Simulation summary

compound, symmetry, case, functional, remark, result
Li2TaNbO6, R-3, "(11-20) surface, 7.8 Å film", PBE, doubtful: the cell's symmetry or starting geometry may have kept it from a lower structure, ionization potential 6.91 eV
triclinic Bi2Sb2Se3Te3, P1, "neutral Te_{Se} (next to 1 Bi and 2 Sb), 30-atom cell, from the pure elements", RPBE+D3, doubtful: it includes the strain energy of another functional's geometry, formation energy 0.32 eV